| Formula | Space group | Case | Functional | Remark | Tensile surface stress τ averaged over in-plane directions [N/m] |
|---|---|---|---|---|---|
| CaY2S4 | Pnma, #62 | (001) surface, top layer S, then Y | r2SCAN meta-GGA | - | 0.2 |
| ErBi2O4Br | P4/mmm, #123 | (001) surface, top layer a half layer of Br, then Bi | r2SCAN meta-GGA | 4f levels left out | 0.3 |
| 1T-VS2 | - | (01-13) surface, top layer S, then V | r²SCAN+rVV10 | - | 0.5 |
| La4Se3S | Cmmm, #65 | (201) surface, top layer La, then La2Se3S | r²SCAN+rVV10 | - | 1.3 |
| SrSn2Se3 | Immm, #71 | (101) surface, top layer a half layer of SrSe, then SnSe | r²SCAN+rVV10 | - | 0.1 |
| NiSi3P3 | P21 | (001) surface, ending in P over SiP | r2SCAN meta-GGA | - | 2.6 |
| In2Te5 | C2/m, #12 | (10-1) surface, top layer a half layer of Te, then Te and Te | r²SCAN+rVV10 | - | 0.0 |
| Zr3AsN | Cmcm, #63 | (100) surface, top layer Zr3AsN, then Zr3AsN | r2SCAN meta-GGA | - | 1.4 |